Simulation summary

When trigonal In$_{2}$Al$_{4}$P$_{3}$Sb$_{3}$ (No. 156) (-3% (0001) biaxial strain, out-of-plane dimension fixed) is calculated with DFT (PBEsol), the energy relative to the unstrained structure is 22.80 meV per atom and the average in-plane stress (tensile positive) is -4.696 GPa.
When X2-Sc2SiO5 (C2/c) (+0.75% biaxial strain in the (001) plane) is calculated with PET-MAD-S 1.6+D3(BJ) (machine-learned potential), the energy relative to the unstrained structure is 1.012 meV per atom and the average in-plane stress (tensile positive) is 1.822 GPa.
We ran DFT (PBEsol) on monoclinic indium pyrosilicate (In$_{2}$Si$_{2}$O$_{7}$) (No. 12) (uniaxially strained by -0.8% along [001]) and found that its energy relative to the unstrained structure is 0.448 meV per atom and its uniaxial tensile stress (negative in compression) is -1.143 GPa.
When CsIO3 (R3m) (-1.6% biaxial strain in the (0001) plane) is calculated with PET-OMat-S (machine-learned potential), the energy relative to the unstrained structure is 1.681 meV per atom and the average in-plane stress (tensile positive) is -0.789 GPa.
We ran EAM (force field) on monoclinic Fe$_{2}$Pt$_{5}$Ni$_{3}$ intermetallic (No. 12) (ε = +2% along [010], all other strain components zero) and found that its energy relative to the unstrained structure is 4.114 meV per atom and its uniaxial tensile stress (negative in compression) is 5.181 GPa.
We ran r2SCAN+D3(BJ) on monoclinic sodium titanium selenide (NaTiSe$_{4}$) (No. 14) (ε$_{biax}$ = +3% in the (010) plane) and found that its energy relative to the unstrained structure is 8.049 meV per atom and its average in-plane stress (tensile positive) is 1.741 GPa.
We ran r2SCAN meta-GGA on trigonal KNaCu$_{2}$TeSe (No. 164) (strained +1.8% in shear between [11$\bar{2}$0] and [1$\bar{1}$00]) and found that its energy relative to the unstrained structure is 0.787 meV per atom and its stress in shear is 0.590 GPa.
We ran PET-OMAD-S (machine-learned potential) on tetragonal calcium gold copper arsenide (Ca$_{2}$AuCu$_{4}$As$_{3}$) (No. 115) (+2.4% (001) biaxial strain, out-of-plane dimension fixed) and found that its energy relative to the unstrained structure is 9.931 meV per atom and its average in-plane stress (tensile positive) is 3.630 GPa.
We ran DFT (PBEsol) on tetragonal Hg$_{2}$MgSTe$_{2}$ (No. 119) (ε$_{biax}$ = +0.5% in the (110) plane) and found that its energy relative to the unstrained structure is 0.169 meV per atom and its average in-plane stress (tensile positive) is 0.183 GPa.
When tetragonal FeNi$_{9}$Cu$_{2}$ intermetallic (No. 123) (uniaxially strained by +1.2% along [001]) is calculated with PET-OMat-S (machine-learned potential), the energy relative to the unstrained structure is 0.676 meV per atom and the uniaxial tensile stress (negative in compression) is 1.661 GPa.
When orthorhombic W$_{3}$MoSe$_{6}$Te$_{2}$ (No. 25) (strained +2.25% in shear between [010] and [001]) is calculated with rev-vdW-DF2, the energy relative to the unstrained structure is 0.587 meV per atom and the stress in shear is 0.376 GPa.
When orthorhombic platinum nickel silicide (PtNi$_{3}$Si$_{4}$) (No. 36) (strained +2.25% in shear between [100] and [010]) is calculated with GFN1-xTB (tight binding) (remark: doubtful: it relaxed to a cell whose proportions differ from the given one's by over 8%), the energy relative to the unstrained structure is 0.464 meV per atom and the stress in shear is 0.478 GPa.